DFT results

Within r²SCAN, the (001) surface of HfTiN$_2$ (P4/mmm) is found to have a surface energy per unit area of 1.63 J/m².

The (001) surface of GeOS (I2$_1$2$_1$2$_1$) was studied in r²SCAN, where its surface energy per unit area equals 0.77 J/m².